DFT results

[r²SCAN] TaIr8 in I4/mmm: bulk modulus = 359 GPa
[HSE06] AgCuHgSiS4 in I-4, temperature: 300: largest eigenvalue of the κl tensor at 300 K (HSE06 + BTE) = 1.27 W/m·K, orientation-averaged phonon thermal conductivity at 300 K excluding phonon-isotope scattering (BTE with the HSE06 hybrid functional) = 1.11 W/m·K, four-phonon scattering fraction for heat-carrying phonons at 300 K (BTE, HSE06) = 27.0 %, Λ50 at 300 K (phonon BTE, HSE06) = 52.7 nm, a-axis lattice thermal conductivity at 300 K (BTE, HSE06) = 1.27 W/m·K, BTE-calculated LTC along the b axis at 300 K using HSE06 = 1.27 W/m·K
[r²SCAN] Ti2SnO6 in Pbcn: E_form = -2.82 eV per atom
[r2SCAN, for the best-conducting or the mean polarisation] ErMn2B6 in Immm, wavelength: 633, thickness: 10 (remark: above a zero of ε1 at 0.39 eV that is too damped to count): lowest plasmon resonance energy (max-conductivity or avg. polarization) = 21.28 eV
[r2SCAN+rVV10] olivine-type Cd2GeO4: bulk modulus = 121 GPa
[r²SCAN] MnNiAl in P6_3/mmc: E_form = -0.43 eV per atom
[r²SCAN] Er3TlS in Pnma: E_form = -1.14 eV per atom
[r2SCAN, Reuss's bound at 300 K] type-I clathrate Ba4Au3Si20: r2SCAN-calculated K_Reuss at 300 K = 81.6 GPa
[r²SCAN] Ag2PbO2 in C2/c: theoretical density = 8.55 g/cm3, signed distance to the hull of all other phases (positive above) = -11 meV/atom, E_coh = 3.48 eV per atom
[r²SCAN] Sc9Ga3O2 in P-3m1: net spin moment = 0.25 μB per atom
[r²SCAN] Li5CuAl2 in Pbam: shear modulus = 20 GPa, elastic modulus = 50 GPa
[r2SCAN+rVV10] Ni3GeH in Pm-3m: spin polarization of the current (negative for minority spin) = 19 %, root-mean-square band velocity at EF = 3.20 10⁵ m/s, smallest principal plasma frequency = 4.70 eV, ρ0λ = 8.1 10⁻¹⁶ Ω m², ρ0λ along the optimal transport axis = 8.1 10⁻¹⁶ Ω m², product of bulk resistivity and mean free path along the least favourable axis = 8.1 10⁻¹⁶ Ω m²
[Boltzmann equation in r2SCAN+U, with As's mass set to 31] BaCu(AsO4)F in P2_12_12_1, temperature: 300, mass of: As, mass: 31.0 (remark: without scattering by spins): κl,avg (300 K, BTE, r2SCAN+U, mass of one element modified) = 1.37 W/m·K, lattice thermal conductivity along the most conductive direction at 300 K from the Boltzmann transport equation (r2SCAN+U, atomic mass of one element changed) = 1.56 W/m·K, κ_lat along the lowest-conductivity axis (T = 300 K, BTE, r²SCAN+U, mass of one atomic species changed) = 1.03 W/m·K, κL,max/κL,min at 300 K with the mass of one element modified (r²SCAN+U, BTE) = 1.52, average κL without isotope scattering at 300 K (r2SCAN+U BTE, one element's mass changed) = 1.38 W/m·K, a-axis phonon thermal conductivity κph at T = 300 K (Boltzmann transport, r2SCAN with Hubbard U, one element's mass artificially changed) = 1.03 W/m·K
[r²SCAN] Sc5SbSe4 in Immm: calculated band gap Eg = 0.00 eV
[HSE06] BeRh2O4 in Pnma: calculated direct band gap = 2.90 eV
[r²SCAN] ScHf2N3 in P-3m1: mean atomic volume = 11.5 Å³/atom